[r2SCAN+U shifted to the HSE06 gap] KCrF₃ (space group P4/mmm): refractive index at 589 nm (E ⊥ c) = 1.49, refractive index for 589 nm light polarised parallel to the c-axis = 1.51
[r2SCAN+rVV10 shifted to the HSE06 gap] LiPb2BiTe4 (space group P2/m): refractive index at 589 nm at 52° to the c axis = 4.58, refractive index for 589 nm light polarised parallel to the b-axis = 4.72, principal refractive index at 589 nm (33° from a) = 3.86
[r2SCAN+rVV10 shifted to the HSE06 gap] InIrF₆ (space group C2/m): refractive index for 589 nm light polarised parallel to the b-axis = 1.62, principal refractive index at 589 nm (37° from a) = 1.68, refractive index at 589 nm at 49° to the c axis = 1.78
[r2SCAN shifted to the HSE06 gap] Rb₂Sn(IO₃)₆ (space group R3̄): refractive index at 589 nm (E ⊥ c) = 1.98, refractive index for 589 nm light polarised parallel to the c-axis = 2.07
[r2SCAN+rVV10 shifted to the HSE06 gap] Cu₂NpCl₆ (space group P2₁/c): refractive index for 589 nm light polarised parallel to the b-axis = 2.13, refractive index at 589 nm at 6° to the c axis = 2.31, n (λ = 589 nm, E nearly ⊥ bc) = 2.62
[r2SCAN shifted to the HSE06 gap] La₂PuTaN₅ (space group Cmc2₁): index of refraction along a at a wavelength of 589 nm = 3.52, refractive index for 589 nm light polarised parallel to the b-axis = 3.14, refractive index for 589 nm light polarised parallel to the c-axis = 3.01
[r2SCAN shifted to the HSE06 gap] black dioptase (CuSiO3) (space group R-3): refractive index at 589 nm (E ⊥ c) = 1.58, refractive index for 589 nm light polarised parallel to the c-axis = 1.65
[r2SCAN shifted to the HSE06 gap] K₃NaAg₂H₆ (space group P3̄m1): refractive index at 589 nm (E ⊥ c) = 1.86, refractive index for 589 nm light polarised parallel to the c-axis = 1.81
[r2SCAN+U shifted to the HSE06 gap] HgMn₄Cl₈ (space group C2/m): refractive index at 589 nm at 5° to the c axis = 1.92, n (λ = 589 nm, E nearly ⊥ bc) = 1.93, refractive index for 589 nm light polarised parallel to the b-axis = 2.00
[r2SCAN+rVV10 shifted to the HSE06 gap] Na₂InGaBr₄ (space group P2/m): index of refraction along a at a wavelength of 589 nm = 2.12, refractive index for 589 nm light polarised parallel to the b-axis = 2.13, refractive index at 589 nm normal to the ab plane = 2.20
[r2SCAN shifted to the HSE06 gap] Ag3PO4 (space group C2/c): principal refractive index at 589 nm (51° from a) = 2.07, refractive index for 589 nm light polarised parallel to the b-axis = 2.10, refractive index at 589 nm at 25° to the c axis = 2.12 [experiment: Ag3PO4 (cubic, H2_1 type): refractive index = 1.975 (at 589 nm)]
[r2SCAN+U shifted to the HSE06 gap] Mg₂CrV₃O₁₁ (space group P1̄): refractive index at 589 nm at 34° to the c axis = 2.08, principal refractive index at 589 nm (12° from b) = 2.14, principal refractive index at 589 nm (54° from a) = 2.18
[r2SCAN shifted to the HSE06 gap] La₂HTe₂F (space group P6̄m2): refractive index at 589 nm (E ⊥ c) = 2.94, refractive index for 589 nm light polarised parallel to the c-axis = 3.07
[r2SCAN shifted to the HSE06 gap] ScHSe (space group P6̄m2): refractive index at 589 nm (E ⊥ c) = 3.51, refractive index for 589 nm light polarised parallel to the c-axis = 3.67
[r2SCAN shifted to the HSE06 gap + SOC] FrLi2I3 (space group P-4m2): refractive index at 589 nm (E ⊥ c) = 1.87, refractive index for 589 nm light polarised parallel to the c-axis = 1.86
[r2SCAN+U shifted to the HSE06 gap] Na₂AgMnF₈ (space group Cmmm): index of refraction along a at a wavelength of 589 nm = 1.77, refractive index for 589 nm light polarised parallel to the b-axis = 1.52, refractive index for 589 nm light polarised parallel to the c-axis = 1.63
[r2SCAN+rVV10 shifted to the HSE06 gap] C₃H₅N₅O (space group P2₁/c): refractive index at 589 nm at 49° to the c axis = 1.47, principal refractive index at 589 nm (32° from a) = 1.78, refractive index for 589 nm light polarised parallel to the b-axis = 2.04
[r2SCAN+U shifted to the HSE06 gap] Ac₂MgMoO₆ (space group P1̄): refractive index at 589 nm at 34° to the c axis = 2.18, principal refractive index at 589 nm (28° from a) = 2.25, principal refractive index at 589 nm (31° from b) = 2.26
[r2SCAN shifted to the HSE06 gap] CaHgSiO₄·H₂O (space group Cc): refractive index at 589 nm nearly normal to the ab plane = 1.76, principal refractive index at 589 nm (5° from a) = 1.80, refractive index for 589 nm light polarised parallel to the b-axis = 1.86
[r2SCAN shifted to the HSE06 gap] Li₇TaO₆ (space group R3): refractive index at 589 nm (E ⊥ c) = 1.81, refractive index for 589 nm light polarised parallel to the c-axis = 1.84
[r2SCAN+U shifted to the HSE06 gap] Mn₂TiF₈ (space group C2/m): refractive index at 589 nm at 29° to the c axis = 1.62, refractive index for 589 nm light polarised parallel to the b-axis = 1.66, principal refractive index at 589 nm (14° from a) = 1.67
[r2SCAN shifted to the HSE06 gap] PbHoCuSe₃ (space group Pnma): index of refraction along a at a wavelength of 589 nm = 3.47, refractive index for 589 nm light polarised parallel to the b-axis = 3.68, refractive index for 589 nm light polarised parallel to the c-axis = 3.46
[r2SCAN+rVV10 shifted to the HSE06 gap] C₆HOF₅ (space group P2₁/c): refractive index at 589 nm at 22° to the c axis = 1.57, refractive index for 589 nm light polarised parallel to the b-axis = 1.66, principal refractive index at 589 nm (36° from a) = 1.84
[r2SCAN+U+rVV10 shifted to the HSE06 gap] KSn2VF8 (space group P-1): principal refractive index at 589 nm (36° from b) = 1.66, principal refractive index at 589 nm (36° from a) = 1.66, refractive index at 589 nm at 13° to the c axis = 1.81